formula & case & functional & remark & (0/-1) charge transition level above the VBM of monolayer MoS$_{2}$ [eV] \\
\hline
O dangling bond (backed by two Hf) near the interface of amorphous HfO$_{2}$ on monolayer MoS$_{2}$ & a-HfO$_{2}$ side of interface 1, d = 1.2 Å & HISS & one site in one model; the same calculation in HSE06 missed its lab check & 0.61 \\